When the Ga$_{2}$BP$_{3}$(11-20) surface (#156) (d$_{slab}$ = 7.3 Å) is calculated with HISS, the calculated direct gap E$_{g}$,dir is 2.071 eV.